First-principles data

oxygen vacancy with 2 incorporated hydrogen atoms near the interface of monoclinic HfO₂(001) on amorphous SiO₂, d = 5.9 Å from interface 1 into m-HfO₂ by DFT-HSE06 (remark: one site in one model; its depth differs with its charge; this method missed its lab check) → transition level above valence band of monoclinic HfO2 (+2/0) 4.12 eV, transition level above valence band of monoclinic HfO2 (0/-2) 5.27 eV